{"compound": "NaCrF4", "space_group": "Fdd2, No. 43", "method": "r2SCAN+U", "density [g/cm^3]": 3.45}
{"compound": "YNiAl4Ge2", "space_group": "R-3m, No. 166", "method": "r2SCAN", "density [g/cm^3]": 4.51, "E_hull (compound itself excluded from the hull) [meV atom⁻¹]": -56, "cohesive energy [eV atom⁻¹]": 4.42, "DOS at E_F [per eV per atom]": 0.15}
{"compound": "K2Pb2Te3", "space_group": "I213, No. 199", "method": "r2SCAN+rVV10", "density [g/cm^3]": 5.87, "E_hull (compound itself excluded from the hull) [meV atom⁻¹]": 11, "cohesive energy [eV atom⁻¹]": 3.01}
{"compound": "KNa2NbO4", "space_group": "I-42m", "method": "r2SCAN", "density [g/cm^3]": 3.14, "E_hull (compound itself excluded from the hull) [meV atom⁻¹]": 16, "cohesive energy [eV atom⁻¹]": 5.00}
{"compound": "La3W2N7", "space_group": "I4/mmm, No. 139", "method": "PBE", "density [g/cm^3]": 8.81, "E_hull (compound itself excluded from the hull) [meV atom⁻¹]": 2, "cohesive energy [eV atom⁻¹]": 6.58, "DOS at E_F [per eV per atom]": 0.16}
{"compound": "Li3CrH4O", "space_group": "Cm", "method": "r2SCAN", "density [g/cm^3]": 1.99, "cohesive energy [eV atom⁻¹]": 3.05}
{"compound": "CsSr2Cl5", "space_group": "I-4m2, No. 119", "method": "r2SCAN+rVV10", "density [g/cm^3]": 2.77, "E_hull (compound itself excluded from the hull) [meV atom⁻¹]": 205, "cohesive energy [eV atom⁻¹]": 4.00}
{"compound": "YAgTe2", "space_group": "P3m1", "method": "optB86b-vdW", "density [g/cm^3]": 5.98, "experimental value": "density 6.6 g/cm³ (trigonal, CuScS2 type, X-ray)"}
{"compound": "Li3LaP2", "space_group": "P-3m1, No. 164", "method": "r2SCAN", "density [g/cm^3]": 3.43, "E_hull (compound itself excluded from the hull) [meV atom⁻¹]": -17, "cohesive energy [eV atom⁻¹]": 3.73}
{"compound": "CsTaWO6", "space_group": "Imma, No. 74", "method": "r2SCAN", "density [g/cm^3]": 7.03, "cohesive energy [eV atom⁻¹]": 6.46}
{"compound": "L21 Rh2CoSn", "method": "PBE", "density [g/cm^3]": 10.61, "E_hull (compound itself excluded from the hull) [meV atom⁻¹]": 103, "cohesive energy [eV atom⁻¹]": 5.07, "DOS at E_F [per eV per atom]": 0.71}
{"compound": "CsAs4O6Cl", "space_group": "R3m, No. 160", "method": "r2SCAN+rVV10", "density [g/cm^3]": 3.85, "E_hull (compound itself excluded from the hull) [meV atom⁻¹]": 29, "cohesive energy [eV atom⁻¹]": 4.08}